First-principles data

With HSE06 hybrid DFT, we obtain for CaThBr6 (Pmma) a calculated bandgap of 3.26 eV.

Calculations on a (112)-oriented Al3LaPt surface (I4mm, #107) with r2SCAN meta-GGA yield a γ_surf of 1.29 J m-2.

With r2SCAN meta-GGA, we obtain for Ca6O17P4Ra (R-3m, #166) a ΔEf of -3.17 eV atom⁻¹.

With r2SCAN meta-GGA, we obtain for FeHf15Ir16La8 (P-4m2, #115) an incompressibility of 136 GPa.

Calculations on a (10-10)-oriented Mo4Nb3Ti2 surface (P-3m1, #164) with r2SCAN meta-GGA yield a γ_surf of 2.72 J m-2.

With r2SCAN meta-GGA, we obtain for BiLuO4 (P4/nbm, #125) a r2SCAN electronic dielectric constant of 5.77.

Calculations on the (111) surface of ScRh2Sb (Fm-3m) with r2SCAN meta-GGA (remark: perhaps lowered by a distortion) yield a γ_surf of 1.13 J m-2.

Calculations on interstitial Al (Al_i) in Al2O5Sr2 (Ima2, #46) with r2SCAN, against HSE06's band edges yield an energy separation between the deepest defect level and the nearest band edge of 0.98 eV.

Calculations on a (-111)-oriented beta-magnesium pyrovanadate surface with r2SCAN meta-GGA yield a γ_surf of 0.80 J m-2.

With r2SCAN meta-GGA, we obtain for Ag2CdSe2SnTe2 (Fmm2, #42) a volume of 30.9 Å^3/atom.

Calculations on S2SeSn (P21/m, #11) with r2SCAN+rVV10 yield a net magnetic moment μ of 0.00 μ_B/atom.

With r2SCAN meta-GGA, we obtain for a (100)-oriented Si2TaZr2 surface (P4/mbm, #127) a γ_surf of 2.52 J m-2.